Simulation summary

compound & space group & method & result \\
\hline
Tl$_3$YU$_2$Te$_6$ & C2/m & r2SCAN+rVV10 & mean net atomic charge of Tl from Bader analysis 0.49 e; mean net atomic charge of Y from Bader analysis 1.84 e; mean net atomic charge of U from Bader analysis 1.68 e; mean net atomic charge of Te from Bader analysis -1.11 e \\
TiVCu$_4$In$_2$ & P4/mmm & DFT-r2SCAN & plasma frequency ω$_p$ 1.61 eV; Fermi-surface rms average of v$_F$ 1.75 ×10⁵ m/s; resistivity–mean free path product (ρλ) 37.6 ×10⁻¹⁶ Ω m²; ω$_p$,min 1.55 eV; ħω_p (max) 1.72 eV; ρλ along the most favorable axis 36.5 ×10⁻¹⁶ Ω m² \\
Sr$_7$Ni & C2/c & DFT-r2SCAN & average volume per atom 49.6 Å3/atom \\
Ti$_2$Mo$_2$C$_3$ & C2/m & DFT-r2SCAN & elastic shear modulus 144 GPa; Young's modulus (Y) 358 GPa; Poisson's coefficient ν 0.24; mass density 6.70 g cm⁻³; incompressibility K 232 GPa; universal anisotropy index A^U 0.29 \\
BaAu$_2$GaSi & P4/nmm & DFT-r2SCAN & bulk modulus B$_0$ 79 GPa \\
Cs$_2$AgYCl$_6$ & Fm$\bar{3}$m & r2SCAN+rVV10 & elastic shear modulus 11.9 GPa; Young's modulus (Y) 31.7 GPa; Poisson's coefficient ν 0.33; mass density 3.74 g cm⁻³; incompressibility K 31.6 GPa; universal anisotropy index A^U 0.18 \\
ordered AuIn$_{0.5}$Ga$_{0.5}$ & C2/m & DFT-r2SCAN & lightness in the CIE L*a*b* color space 94; color coordinate a* -1; b* (CIELAB color) 0.00; CIELAB chroma C* 1 \\
Y$_3$Mg$_3$CuZnGa & P$\bar{6}$ & DFT-r2SCAN & plasma frequency ω$_p$ 3.15 eV; Fermi-surface rms average of v$_F$ 3.58 ×10⁵ m/s; resistivity–mean free path product (ρλ) 18.5 ×10⁻¹⁶ Ω m²; ω$_p$,min 2.60 eV; ħω_p (max) 4.03 eV; ρλ along the most favorable axis 11.4 ×10⁻¹⁶ Ω m² \\